Calculated properties

compound, symmetry, case, functional, lowest zone-centre optic mode frequency (negative when imaginary) [cm⁻¹]
Al4SbAs3, P-43m, -, DFT-PBEsol, 80.29
AgAl, P-6m2, +1.6% biaxial strain in the (0001) plane, PET-MAD-S 1.6 (machine-learned potential), 124.6